First-principles data

Compound & Symmetry & Method & Density [g/cm³] & Energy above competing phases [meV/atom] & Cohesive energy [eV/atom] \\
\hline
Na3Mn2P3 & Pmma & r²SCAN & 2.93 & 141 & 3.00 \\